Computed values

## gaseous HfMeF, name: fluoro(methyl)hafnium
ωB97X-D3(BJ) results
Hirshfeld charge on Hf: 0.47 e
Hirshfeld (stockholder) charge of the coordinated methyl group: -0.20 e
Hirshfeld charge on F: -0.28 e

## gaseous Hf(NCO)4, name: tetrakis(isocyanato)hafnium
ωB97X-D3(BJ) results
Hirshfeld charge on Hf: 0.98 e
Hirshfeld charge on each isocyanato ligand: -0.24 e

## gaseous Hf(NMe2)4, name: tetrakis(dimethylamido)hafnium (TDMAH)
ωB97X-D3(BJ) results
Hirshfeld charge on Hf: 0.70 e
Hirshfeld group charge per coordinated dimethylamide: -0.17 e

## gaseous Hf(MeCp)(NMe2)2⁻, singlet, anion of: bis(dimethylamido)(methylcyclopentadienyl)hafnium
ωB97X-D3(BJ) results
remark: more diffuse functions might bind the anion more
Hirshfeld charge on Hf: 0.29 e
q_Hirshfeld(MeCp): -0.55 e
Hirshfeld group charge per coordinated dimethylamide: -0.38 e